Simulation summary

crystal & symmetry & case & theory & remark & result \\
\hline
Si(100)-(2×1):H with one H on each dimer atom & - & etch step (*Si)2(*SiH)SiF + H2O2(g) → (*Si)2SiF(OH) + *SiH(OH) (H2O2 breaking the Si-Si dimer bond), 1.18 nm² supercell & HSE06-D3(BJ)//r2SCAN+rVV10 with a ωB97M-V cluster correction & not checked against measurements & adsorption energy E_ads prior to reaction, with negative values for exothermic adsorption -0.28 eV \\
cubic Y2O3 & Ia-3 & Pb on Y's site, on the 8a site with 6 O neighbours at a mean 2.28 Å & DD-RSH-CAM & - & distance between Pb and its nearest neighbor O in the -3 charge state 2.47 angstrom; off-center distance of the Pb dopant, charge state -3 0.64 angstrom \\